Computed values

EV93 run on Ga2S2Te (space group I41md, No. 109), under biaxial strain of -2% in the (110) plane (remark: doubtful) finished: directional harmonic mean hole mass ⟨1/mh*⟩⁻¹ = 0.703 mₑ
r2SCAN meta-GGA run on O6PtSiSr2 (space group I4/m, No. 87) (remark: doubtful) finished: directional harmonic mean hole mass ⟨1/mh*⟩⁻¹ = 1.558 mₑ
r2SCAN+rVV10 run on Ca2H2O3 (space group P-3m1, No. 164), uniaxial ε_[11-20] = +1.6%, ε⊥ = 0 (remark: doubtful) finished: directional harmonic mean hole mass ⟨1/mh*⟩⁻¹ = 1.557 mₑ
DFT-LDA run on Cs3AuGe4 (space group Pmmn) finished: directional harmonic mean hole mass ⟨1/mh*⟩⁻¹ = 0.438 mₑ
r2SCAN meta-GGA run on As2CaGeO8 (space group C2/m, No. 12) (remark: doubtful) finished: directional harmonic mean hole mass ⟨1/mh*⟩⁻¹ = 1.943 mₑ
OFR2 run on As2CaGe (space group I-42d, No. 122) finished: directional harmonic mean hole mass ⟨1/mh*⟩⁻¹ = 0.252 mₑ
r2SCAN meta-GGA run on coesite (O2Si) (space group C2/c, No. 15), under biaxial strain of +2% in the (100) plane finished: directional harmonic mean hole mass ⟨1/mh*⟩⁻¹ = 3.134 mₑ, median energy of optical transitions = 14.25 eV, strain energy = 5.624 meV atom⁻¹, average in-plane normal stress (+ tensile, − compressive) = 4.172 GPa
GLLB-SC run on CdMgSe3Zn (space group P63mc, No. 186) finished: directional harmonic mean hole mass ⟨1/mh*⟩⁻¹ = 0.538 mₑ
MVS run on NaClF6 (space group R-3) finished: directional harmonic mean hole mass ⟨1/mh*⟩⁻¹ = 1.720 mₑ, median energy of optical transitions = 7.644 eV
r2SCAN+D4 run on MgO4Zn3 (space group Pmc21, No. 26), [010]–[001] shear strain: +3% finished: directional harmonic mean hole mass ⟨1/mh*⟩⁻¹ = 0.882 mₑ, strain energy = 1.433 meV atom⁻¹, shear stress = 1.278 GPa
MS-PBEl run on C4H4Br2 (space group P-1, No. 2) finished: directional harmonic mean hole mass ⟨1/mh*⟩⁻¹ = 3.330 mₑ
GLLB-SC run on AlGaS2Se (space group Cmc21, No. 36), under biaxial strain of +1.6% in the (010) plane finished: directional harmonic mean hole mass ⟨1/mh*⟩⁻¹ = 0.959 mₑ
N12-SX run on BrCl2Li2Rb (space group Immm, No. 71), -0.8% [010] uniaxial strain (remark: doubtful) finished: directional harmonic mean hole mass ⟨1/mh*⟩⁻¹ = 1.520 mₑ
MS-PBEl run on Ag2Al2S3Te (space group C2, No. 5), uniaxial ε_[001] = +1.6%, ε⊥ = 0 (remark: doubtful) finished: directional harmonic mean hole mass ⟨1/mh*⟩⁻¹ = 1.321 mₑ
r2SCAN+rVV10 run on AlAs2In2P (space group Pm, No. 6) finished: directional harmonic mean hole mass ⟨1/mh*⟩⁻¹ = 0.156 mₑ
MS2 run on BiCa2O9ScSn2 (space group Cmmm, No. 65) (remark: doubtful) finished: directional harmonic mean hole mass ⟨1/mh*⟩⁻¹ = 1.306 mₑ
r2SCAN+rVV10 run on AlMnSi (space group Pnma, No. 62) finished: directional harmonic mean hole mass ⟨1/mh*⟩⁻¹ = 1.136 mₑ
mBEEF run on CdCl6Ge (space group R-3, No. 148), using the CdSnCl6 cell parameters (remark: doubtful) finished: directional harmonic mean hole mass ⟨1/mh*⟩⁻¹ = 2.635 mₑ
DFT-LDA run on O9ScTa3 (space group Pnma, No. 62) finished: directional harmonic mean hole mass ⟨1/mh*⟩⁻¹ = 1.600 mₑ
optB88-vdW run on Na4CdAs2 (space group R-3m), -1.2% biaxial strain in the (0001) plane finished: directional harmonic mean hole mass ⟨1/mh*⟩⁻¹ = 0.643 mₑ, strain energy = 1.422 meV atom⁻¹, average in-plane normal stress (+ tensile, − compressive) = -0.682 GPa
rev-vdW-DF2 run on Cl4S2Sc4SeTe (space group Cm, No. 8) finished: directional harmonic mean hole mass ⟨1/mh*⟩⁻¹ = 0.619 mₑ
LMBJ run on HgPb3SSe3 (space group Pm, No. 6) finished: directional harmonic mean hole mass ⟨1/mh*⟩⁻¹ = 0.458 mₑ
rVV10 run on C6H4INO2 (space group P-1, No. 2), pressure: 1.5 GPa (remark: doubtful: two programs disagree under rVV10) finished: directional harmonic mean hole mass ⟨1/mh*⟩⁻¹ = 1.323 mₑ
DFT (PBEsol) run on K2PbSnO4 (space group P-6m2) (remark: doubtful) finished: directional harmonic mean hole mass ⟨1/mh*⟩⁻¹ = 8.969 mₑ
HSE06+D3(BJ) run on C16H16N2Te4 (space group P-1, No. 2) (remark: doubtful) finished: directional harmonic mean hole mass ⟨1/mh*⟩⁻¹ = 1.884 mₑ
rVV10 run on C6H3F3 (space group C2/c) (remark: doubtful) finished: directional harmonic mean hole mass ⟨1/mh*⟩⁻¹ = 5.013 mₑ
SOGGA11 run on Fe2MgO9Sr3 (space group P-3m1, No. 164) finished: directional harmonic mean hole mass ⟨1/mh*⟩⁻¹ = 1.341 mₑ, maximum local spin moment = 2.169 μB
SCAN run on Au2SiSe3 (space group Cmc21) finished: directional harmonic mean hole mass ⟨1/mh*⟩⁻¹ = 0.714 mₑ
DFT (PBEsol) run on Cd3Zn2Se2Te3 (space group R3m) finished: directional harmonic mean hole mass ⟨1/mh*⟩⁻¹ = 0.169 mₑ
r2SCAN+SOC run on CaGe2O8Pb3 (space group C2, No. 5), uniaxial ε_[010] = +1%, ε⊥ = 0 (remark: doubtful) finished: directional harmonic mean hole mass ⟨1/mh*⟩⁻¹ = 1.731 mₑ
r2SCAN+SOC run on InS3Sb (space group P3m1, No. 156), using the InSbSe3 cell parameters finished: directional harmonic mean hole mass ⟨1/mh*⟩⁻¹ = 0.793 mₑ
LAK run on Al2Be8CoIr (space group P-4m2, No. 115), +1% [100] uniaxial strain finished: directional harmonic mean hole mass ⟨1/mh*⟩⁻¹ = 0.295 mₑ